Simulation summary

[HSE06] CsNa2TaTeSe3 (Cm): calculated lowest direct bandgap = 2.541 eV
[r2SCAN+SOC] calcia (CaO) (P63/mmc): calculated lowest direct bandgap = 3.968 eV [expt.: CaO (NaCl structure, Fm-3m): smallest direct gap = 6.88 eV (2 K, at X)]